Computed values

Compound & Case & Functional & Remark & Result \\
\hline
amorphous In-Ga-Zn oxide (In:Ga:Zn = 1:2:1) & O atom (bonded to 1 In and 2 Ga; 2.86 Å from the defect) at an O vacancy holding two H (charge 0; as two H on metals; the missing O was bonded to 2 Ga and 1 Zn; nearest metals Zn at 1.7 Å, Ga at 1.9 Å, Ga at 2.1 Å, Ga at 3.1 Å and Zn at 3.3 Å) & LAK on r²SCAN geometries & such values missed their lab check; a learned potential made the glass & quadrupole coupling C_Q of ¹⁷O 5.13 MHz \\
amorphous Ga-Zn oxide (Ga:Zn = 5:1) & O atom (bonded to 2 Ga and 1 Zn at 1.85 to 1.92 Å), defect-free, quenched sample 4 & LAK on r²SCAN geometries & such values missed their lab check; a learned potential made the glass & quadrupole coupling C_Q of ¹⁷O 4.24 MHz \\
amorphous Ga-Zn mixed oxide with a molar Ga-to-Zn ratio of 1:1 & O atom (bonded to 2 Ga and 1 Zn; 2.97 Å from the defect) at an O vacancy holding one H (charge -1; as H on metal; the missing O was bonded to 2 Ga and 1 Zn; nearest metals Zn at 1.7 Å, Ga at 1.9 Å, Zn at 2.5 Å, Zn at 3.0 Å and Ga at 3.1 Å) & HSE06 on r²SCAN geometries & such values missed their lab check; a learned potential made the glass; metals trap two of the electrons; includes a lasting rearrangement of the glass & quadrupole coupling C_Q of ¹⁷O 4.91 MHz \\
amorphous In-Ga mixed oxide with a molar In-to-Ga ratio of 1:1 & O atom (bonded to 1 In and 2 Ga at 1.81 to 2.18 Å), defect-free, melt-quenched sample 5 & LAK on r²SCAN geometries & such values missed their lab check; a learned potential made the glass & quadrupole coupling C_Q of ¹⁷O 4.16 MHz \\
non-crystalline In–Ga–Zn oxide with [In]:[Ga]:[Zn] = 2:1:3 & O atom (bonded to 2 In, 1 Ga and 1 Zn; 3.12 Å from the defect) at interstitial H (charge -1; as a hydroxyl; nearest metals Zn at 2.3 Å, Zn at 2.4 Å, Zn at 2.5 Å, Zn at 2.6 Å and In at 2.8 Å) & LAK on r²SCAN geometries & such values missed their lab check; a learned potential made the glass; metals trap two of the electrons, and in HSE06 such forms are almost never as stable as charge +1; includes a lasting rearrangement of the glass & quadrupole coupling C_Q of ¹⁷O 2.45 MHz \\
non-crystalline In–Ga–Zn oxide with [In]:[Ga]:[Zn] = 3:2:1 & O atom (bonded to 2 In, 1 Ga and 1 Zn; 3.07 Å from the defect) at an O vacancy (charge 0; the missing O was bonded to 1 In, 1 Ga and 1 Zn; nearest metals Zn at 2.1 Å, In at 2.3 Å, Ga at 2.5 Å, Ga at 2.6 Å and Zn at 3.2 Å) & HSE06 on r²SCAN geometries & such values missed their lab check; a learned potential made the glass & quadrupole coupling C_Q of ¹⁷O -2.88 MHz \\
InGaZnO$_4$ (amorphous, quench rate = 3 K/ps) & O atom (bonded to 2 In and 1 Zn; to 2 In and 2 Zn without the defect; 1.69 Å from the defect) at an O vacancy (charge +2; the missing O was bonded to 2 In and 2 Zn; nearest metals Zn at 2.1 Å, In at 2.2 Å, In at 2.3 Å, Zn at 2.5 Å and Ga at 2.7 Å) & LAK on r²SCAN geometries & such values missed their lab check; a learned potential made the glass; includes a lasting rearrangement of the glass & quadrupole coupling C_Q of ¹⁷O 4.66 MHz \\
amorphous In-Zn oxide (In:Zn = 1:2) & O atom (bonded to 2 In and 2 Zn; 3.60 Å from the defect) at interstitial H (charge +1; as a hydroxyl; nearest metals Zn at 2.3 Å, Zn at 2.5 Å, In at 2.7 Å, In at 2.7 Å and In at 2.7 Å) & LAK on r²SCAN geometries & such values missed their lab check; a learned potential made the glass & quadrupole coupling C_Q of ¹⁷O -3.41 MHz \\
non-crystalline In–Ga–Zn oxide with [In]:[Ga]:[Zn] = 3:1:1 & O atom (bonded to 3 In and 1 Ga; 3.98 Å from the defect) at interstitial H (charge +1; as a hydroxyl; nearest metals Zn at 2.4 Å, Zn at 2.4 Å, In at 2.7 Å, In at 2.9 Å and Ga at 3.0 Å) & LAK on r²SCAN geometries & such values missed their lab check; a learned potential made the glass & quadrupole coupling C_Q of ¹⁷O -1.70 MHz \\
amorphous In-Ga oxide (In:Ga = 3:1) & O atom (bonded to 4 In; 3.47 Å from the defect) at interstitial H (charge -1; as a hydroxyl; nearest metals In at 2.6 Å, In at 2.6 Å, In at 2.9 Å, In at 3.2 Å and In at 3.5 Å) & LAK on r²SCAN geometries & such values missed their lab check; a learned potential made the glass; metals trap two of the electrons, and in HSE06 such forms are almost never as stable as charge +1 & quadrupole coupling C_Q of ¹⁷O -2.10 MHz \\
amorphous In-Ga-Zn oxide (In:Ga:Zn = 1:3:6) & O atom (bonded to 1 Ga and 3 Zn at 1.93 to 2.07 Å), defect-free, quenched sample 7 & LAK on r²SCAN geometries & such values missed their lab check; a learned potential made the glass & quadrupole coupling C_Q of ¹⁷O 1.15 MHz \\
amorphous In-Ga mixed oxide with a molar In-to-Ga ratio of 1:2 & O atom (bonded to 3 Ga; 3.88 Å from the defect) at interstitial H (charge -1; as H on metal; nearest metals Ga at 1.6 Å, Ga at 2.0 Å, Ga at 2.9 Å, Ga at 3.0 Å and In at 3.1 Å) & r²SCAN & such values missed their lab check; a learned potential made the glass; usually not the lowest form at this charge & quadrupole coupling C_Q of ¹⁷O 6.47 MHz; field-gradient asymmetry η 0.19 \\
Ga$_2$O$_3$ in the amorphous state & O atom (bonded to 3 Ga; 3.94 Å from the defect) at interstitial H (charge -1; as a hydroxyl; nearest metals Ga at 2.4 Å, Ga at 2.6 Å, Ga at 3.0 Å, Ga at 3.4 Å and Ga at 3.4 Å) & LAK on r²SCAN geometries & such values missed their lab check; a learned potential made the glass; metals trap two of the electrons; includes a lasting rearrangement of the glass & quadrupole coupling C_Q of ¹⁷O 6.38 MHz \\
non-crystalline In–Ga–Zn oxide with [In]:[Ga]:[Zn] = 2:3:1 & O atom (bonded to 1 In, 2 Ga and 1 Zn; to 1 In and 2 Ga without the defect; 3.55 Å from the defect) at an O vacancy holding one H (charge +1; as H on metal; the missing O was bonded to 2 Ga and 1 Zn; nearest metals Ga at 1.7 Å, Zn at 2.2 Å, Ga at 2.2 Å, Zn at 2.8 Å and Ga at 3.2 Å) & LAK on r²SCAN geometries & such values missed their lab check; a learned potential made the glass; includes a lasting rearrangement of the glass & quadrupole coupling C_Q of ¹⁷O 3.16 MHz \\
amorphous In-Ga-Zn oxide (In:Ga:Zn = 4:1:1) & O atom (bonded to 3 In and 1 Zn at 2.02 to 2.18 Å), defect-free, quenched sample 5 & r²SCAN with semicore states & such values missed their lab check; a learned potential made the glass & quadrupole coupling C_Q of ¹⁷O -2.60 MHz \\
amorphous In-Ga mixed oxide with a molar In-to-Ga ratio of 2:1 & O atom (bonded to 3 In and 1 Ga; to 3 In without the defect; 2.63 Å from the defect) at interstitial H (charge -1; as H on metal; nearest metals In at 1.8 Å, In at 2.0 Å, Ga at 2.7 Å, In at 3.5 Å and In at 3.6 Å) & HSE06 on r²SCAN geometries & such values missed their lab check; a learned potential made the glass; usually not the lowest form at this charge; includes a lasting rearrangement of the glass & quadrupole coupling C_Q of ¹⁷O 2.67 MHz \\
non-crystalline In–Ga–Zn oxide with [In]:[Ga]:[Zn] = 1:4:1 & O atom (bonded to 1 In and 2 Ga; 3.63 Å from the defect) at an O vacancy holding one H (charge -1; as H on metal; the missing O was bonded to 1 In and 3 Ga; nearest metals Ga at 1.8 Å, Ga at 2.0 Å, In at 2.5 Å, Ga at 2.5 Å and Ga at 3.1 Å) & r²SCAN & such values missed their lab check; a learned potential made the glass; metals trap two of the electrons, and in HSE06 such forms are almost never as stable as charge +1 & quadrupole coupling C_Q of ¹⁷O -5.77 MHz; field-gradient asymmetry η 0.89 \\
non-crystalline In–Ga–Zn oxide with [In]:[Ga]:[Zn] = 1:3:2 & O atom (bonded to 2 In and 1 Ga; to 1 In and 2 Ga without the defect; 2.47 Å from the defect) at interstitial H (charge -1; as H on metal; nearest metals In at 1.8 Å, In at 2.3 Å, Ga at 2.4 Å, Ga at 2.7 Å and Ga at 3.1 Å) & LAK on r²SCAN geometries & such values missed their lab check; a learned potential made the glass; usually not the lowest form at this charge; includes a lasting rearrangement of the glass & quadrupole coupling C_Q of ¹⁷O 4.33 MHz \\
amorphous In-Zn mixed oxide with a molar In-to-Zn ratio of 5:1 & O atom (bonded to 4 In; 3.07 Å from the defect) at an O vacancy holding one H (charge -1; as H on metal; the missing O was bonded to 4 In; nearest metals In at 1.7 Å, In at 2.4 Å, In at 2.4 Å, In at 2.8 Å and Zn at 3.4 Å) & LAK on r²SCAN geometries & such values missed their lab check; a learned potential made the glass; metals trap two of the electrons, and in HSE06 such forms are almost never as stable as charge +1 & quadrupole coupling C_Q of ¹⁷O 2.78 MHz \\
amorphous In-Zn mixed oxide with a molar In-to-Zn ratio of 1:5 & O atom (bonded to 1 In and 3 Zn; to 4 Zn without the defect; 3.75 Å from the defect) at interstitial H (charge +1; as a hydroxyl; nearest metals In at 2.5 Å, Zn at 2.5 Å, Zn at 2.6 Å, Zn at 2.8 Å and Zn at 2.8 Å) & HSE06 on r²SCAN geometries & such values missed their lab check; a learned potential made the glass; includes a lasting rearrangement of the glass & quadrupole coupling C_Q of ¹⁷O -1.99 MHz \\
amorphous In-Zn oxide (In:Zn = 2:1) & O atom (bonded to 2 In and 2 Zn; 3.49 Å from the defect) at an O vacancy (charge +2; the missing O was bonded to 2 In and 2 Zn; nearest metals Zn at 2.1 Å, In at 2.4 Å, Zn at 2.5 Å, In at 2.7 Å and In at 3.2 Å) & LAK on r²SCAN geometries & such values missed their lab check; a learned potential made the glass & quadrupole coupling C_Q of ¹⁷O 2.76 MHz \\
amorphous In2O3 & O atom (bonded to 3 In at 2.09 to 2.16 Å) (the lower in coupling of 2 such), defect-free, quenched sample 7 & r²SCAN with semicore states & such values missed their lab check; a learned potential made the glass; the sign means little, as η is near 1 & quadrupole coupling C_Q of ¹⁷O -3.20 MHz \\
non-crystalline In–Ga–Zn oxide with [In]:[Ga]:[Zn] = 5:1:6 & O atom (bonded to 1 In, 1 Ga and 2 Zn at 1.93 to 2.25 Å), defect-free, melt-quenched sample 6 & r²SCAN with semicore states & such values missed their lab check; a learned potential made the glass & quadrupole coupling C_Q of ¹⁷O -1.51 MHz \\
amorphous In-Zn mixed oxide with a molar In-to-Zn ratio of 1:1 & O atom (bonded to 1 In and 2 Zn; 2.96 Å from the defect) at interstitial H (charge +1; as a hydroxyl; nearest metals Zn at 2.5 Å, Zn at 2.6 Å, Zn at 2.6 Å, In at 2.6 Å and In at 2.8 Å) & r²SCAN & such values missed their lab check; a learned potential made the glass & quadrupole coupling C_Q of ¹⁷O 4.25 MHz; field-gradient asymmetry η 0.49 \\